Simulation summary

We ran r2SCAN+rVV10 on Cs_K (10-fold site) in tetragonal K5PdO2Br [P4/mmm, No. 123] (sublattice concentration 1/20) and found that its substitution energy is 0.10 eV.

When orthorhombic Au3In2Bi [Cmcm, No. 63] is calculated with DFT (r2SCAN), the calculated band gap Eg is 0.00 eV.

We ran DFT (r2SCAN) on neutral Au_Sb in full-Heusler Ba2AuSb (32-atom supercell) and found that its calculated occupied-unoccupied gap is 0.000 eV.

We ran HSE12s on a neutral N interstitial in Ga2AlBN4 [P-42m] (32-atom cell) and found that its calculated max. energy gap near EF is 3.087 eV, its calculated occupied-unoccupied gap is 3.087 eV, its net μ_spin per cell is 1 μB and its largest local spin magnetic moment μ_spin is 0.438 μB.

We ran DFT (PBEsol) on a (110) slab of cubic ordered Ba0.5Sr0.25Ca0.25 [F-43m, No. 216] (film 13.3 angstroms in thickness) (remark: doubtful) and found that its near-Fermi-level density of states (DOS, window half-width ≈ 0.2 eV) is 1.500 states/eV per atom.

We ran TM on a (110) slab of PdCd (thickness of about 11 Å, with substitution of the outermost Cd by Ag) and found that its calculated band gap Eg is 0.00 eV.

When Fe substituting for Mn in Mn3Al10 [P63/mmc] (1 in 6) is calculated with DFT (r2SCAN), the substitution energy is -0.03 eV.

We ran MACE-MPA-0+D3(BJ) (machine-learned potential) on a (11-20) slab of rhombohedral KZn4P3 [R-3m, No. 166] (film 8.0 angstroms in thickness) and found that its specific surface energy is 0.76 J/m^2.